formula, space group, functional, result
RbKAgH3, P21/m, DFT (r2SCAN), average Bader charge of Rb 0.80 e; average Bader charge of K 0.80 e; average Bader charge of Ag 0.06 e; average Bader charge of H -0.55 e
Nb3V8Mo, P3m1, DFT (r2SCAN), average Bader charge of Nb 0.46 e; average Bader charge of V -0.11 e; average Bader charge of Mo -0.54 e
Y4Al, I4/m, DFT (r2SCAN), average Bader charge of Y 0.58 e; average Bader charge of Al -2.30 e
In5Sn2Bi5, C2/m, r2SCAN+rVV10, average Bader charge of In 0.14 e; average Bader charge of Sn 0.00 e; average Bader charge of Bi -0.14 e
LaCu5, F-43m, DFT (r2SCAN), average Bader charge of La 1.35 e; average Bader charge of Cu -0.27 e
Ag2CuCl6, P21/c, r2SCAN+U+rVV10, average Bader charge of Ag 0.83 e; average Bader charge of Cu 1.00 e; average Bader charge of Cl -0.44 e
BiOsSe, P21/c, DFT (r2SCAN), average Bader charge of Bi 0.47 e; average Bader charge of Os -0.08 e; average Bader charge of Se -0.38 e
CsBaHgBr5, C2/c, r2SCAN+rVV10, average Bader charge of Cs 0.86 e; average Bader charge of Ba 1.57 e; average Bader charge of Hg 0.72 e; average Bader charge of Br -0.63 e
La6Ir2TeSe3, C2/m, r2SCAN+rVV10, average Bader charge of La 1.56 e; average Bader charge of Ir -1.97 e; average Bader charge of Te -1.29 e; average Bader charge of Se -1.37 e
NaSn2VBr8, P2/m, r2SCAN+U+rVV10, average Bader charge of Na 0.87 e; average Bader charge of Sn 1.21 e; average Bader charge of V 1.63 e; average Bader charge of Br -0.62 e
Y6CO5, C2/m, DFT (r2SCAN), average Bader charge of Y 1.74 e; average Bader charge of C -2.46 e; average Bader charge of O -1.59 e
C9H15N3O6S, P-1, r2SCAN+rVV10, average Bader charge of C 0.60 e; average Bader charge of H 0.39 e; average Bader charge of O -1.28 e; average Bader charge of N -1.25 e; average Bader charge of S 0.20 e
La2Zr2O7 pyrochlore, -, DFT (r2SCAN), average Bader charge of La 2.17 e; average Bader charge of Zr 2.68 e; average Bader charge of O -1.39 e
Rb3Ag(SeO4)2, P-3m1, DFT (r2SCAN), average Bader charge of Rb 0.89 e; average Bader charge of Ag 0.81 e; average Bader charge of Se 2.91 e; average Bader charge of O -1.16 e
Eu2PdH4, Pnma, DFT (r2SCAN), average Bader charge of Eu 1.36 e; average Bader charge of Pd -0.61 e; average Bader charge of H -0.53 e
NbPd4Ge, C2/c, DFT (r2SCAN), average Bader charge of Nb 1.38 e; average Bader charge of Pd -0.38 e; average Bader charge of Ge 0.16 e
Ca2Pd4As3, I-4m2, DFT (r2SCAN), average Bader charge of Ca 1.47 e; average Bader charge of Pd -0.40 e; average Bader charge of As -0.44 e
Ba3Pt2Bi7, P2/m, r2SCAN+rVV10, average Bader charge of Ba 1.27 e; average Bader charge of Pt -1.03 e; average Bader charge of Bi -0.25 e
La2Pt3CuP4, P-4m2, DFT (r2SCAN), average Bader charge of La 1.66 e; average Bader charge of Pt -0.69 e; average Bader charge of Cu 0.20 e; average Bader charge of P -0.36 e
TaMo2Cr, P4mm, DFT (r2SCAN), average Bader charge of Ta 0.48 e; average Bader charge of Mo -0.22 e; average Bader charge of Cr -0.04 e
Ba2Mg3Ge4, C2/m, DFT (r2SCAN), average Bader charge of Ba 1.20 e; average Bader charge of Mg 1.48 e; average Bader charge of Ge -1.71 e
BaMgAu4In2, R-3m, DFT (r2SCAN), average Bader charge of Ba 1.34 e; average Bader charge of Mg 1.63 e; average Bader charge of Au -1.02 e; average Bader charge of In 0.56 e
Cu2Au2In, C2/m, DFT (r2SCAN), average Bader charge of Cu 0.19 e; average Bader charge of Au -0.56 e; average Bader charge of In 0.74 e
Y2Mo3Ge4, Pnma, DFT (r2SCAN), average Bader charge of Y 1.58 e; average Bader charge of Mo 0.25 e; average Bader charge of Ge -0.98 e